Calculated properties

Crystal; Space group; System; Functional; Remark; Result
GaAlS3; R-3m; (0001) surface; HSE06, with the vacuum from r2SCAN+rVV10; -; "ionisation energy by HSE06 at the most stable face 7.98 eV; electron affinity by HSE06 5.15 eV"
4H-SiC, doped with 10^20.2 cm⁻³ Al, grown at 2200 °C with anion share 1; -; -; VASP (PBEsol); in holes, at the solubility limit; log10 of the doping limit per cm³ 20.70
YCo₂B₂C; I4/mmm, #139; -; DFT (r2SCAN); -; net magnetic moment 0.00 μB per atom
1.1 µm of Ga2AsP, doped to 1e15 cm⁻³; -; -; PBE bands matched to HSE06, with golden-rule ionisation and PBE phonon scattering in an energy-diffusion equation; -; field at which holes ionise 10⁴ times per cm 0.420 MV/cm
Th3O4Se2; I4/mmm; (001) surface; the study of adsorption in HSE06+D4 (starting from r2SCAN+rVV10's structures); -; adsorption energy of CO by HSE06+D4 -0.65 eV
Zr₃Co₂RuSb₃; P3m1, #156; -; DFT (r2SCAN); -; net magnetic moment 0.00 μB per atom
Li₃SrAlS₄; I222, #23; -; DFT-PBE; -; "density 2.40 g/cm³; energy above competing phases 76 meV/atom; cohesive energy 3.89 eV/atom"
Ca₂Sb; I4/mmm, #139; -; r2SCAN+rVV10; -; net magnetic moment 0.00 μB per atom
CsYNi₄As₄; P4/mmm, #123; -; DFT (r2SCAN); -; states at Fermi level 0.48 per eV per atom
YNbN₂; R3̄m, #166; -; PET-OMat, on slabs that it relaxed and DFT didn't; -; "mean surface energy of the equilibrium shape, from slabs that a learned potential alone relaxed 0.90 J/m²; share of the equilibrium shape on its main form of face, from slabs that a learned potential alone relaxed 100 %; flatness of the equilibrium shape, from slabs that a learned potential alone relaxed 1; elongation of the equilibrium shape, from slabs that a learned potential alone relaxed 1.01; sphericity of the equilibrium shape, from slabs that a learned potential alone relaxed 0.81"
Cu: the Cu(111) surface with 1 F and 2 S added, structure ffcfd4; -; -; our DFT code (PBEsol); -; energy from the start 0.11 eV
K₆CuAsO₂(100) slab; C2/m, #12; -; HSE06, with the vacuum from r2SCAN+rVV10; -; "ionisation energy by HSE06 1.86 eV; electron affinity by HSE06 0.40 eV"